{"formula": "CaMn2P2", "sg": "P-3m1", "xc": "r²SCAN, quasi-harmonic to first order", "mean linear thermal expansion coefficient at room temperature from r2SCAN [ppm/°C]": 12.0, "r²SCAN mean coefficient of linear thermal expansion (CLTE) between 300 and 1000 K [ppm/°C]": 12.8, "r2SCAN-calculated mean Grüneisen constant at room temperature": 1.18, "α_V B_T (300 K, r²SCAN) [MPa/K]": 2.27, "coefficient of thermal expansion α_a in the a direction at room temperature calculated with r2SCAN [ppm/°C]": 10.8, "linear thermal expansion coefficient along the b axis at room temperature (r2SCAN) [ppm/°C]": 10.8}
{"formula": "MgBe2N2", "sg": "P-3m1", "xc": "r²SCAN, quasi-harmonic to first order", "mean linear thermal expansion coefficient at room temperature from r2SCAN [ppm/°C]": 8.0, "r²SCAN mean coefficient of linear thermal expansion (CLTE) between 300 and 1000 K [ppm/°C]": 11.2, "r2SCAN-calculated mean Grüneisen constant at room temperature": 1.46, "α_V B_T (300 K, r²SCAN) [MPa/K]": 4.56, "coefficient of thermal expansion α_a in the a direction at room temperature calculated with r2SCAN [ppm/°C]": 7.9, "linear thermal expansion coefficient along the b axis at room temperature (r2SCAN) [ppm/°C]": 7.9}
{"formula": "lanthanum trifluoride (LaF3)", "sg": "Pnma", "experimental value": "LaF3 (hexagonal, P-3c1): linear thermal expansion coefficient = 17 10⁻⁶/K", "xc": "r²SCAN, quasi-harmonic to first order", "mean linear thermal expansion coefficient at room temperature from r2SCAN [ppm/°C]": 9.3, "r²SCAN mean coefficient of linear thermal expansion (CLTE) between 300 and 1000 K [ppm/°C]": 10.4, "r2SCAN-calculated mean Grüneisen constant at room temperature": 1.02, "α_V B_T (300 K, r²SCAN) [MPa/K]": 2.62}
{"formula": "SiB6CP6", "sg": "R3m", "xc": "r²SCAN+rVV10, quasi-harmonic to first order", "mean linear thermal expansion coefficient at room temperature from r2SCAN [ppm/°C]": 3.1, "r²SCAN mean coefficient of linear thermal expansion (CLTE) between 300 and 1000 K [ppm/°C]": 5.0, "r2SCAN-calculated mean Grüneisen constant at room temperature": 0.76, "α_V B_T (300 K, r²SCAN) [MPa/K]": 1.58}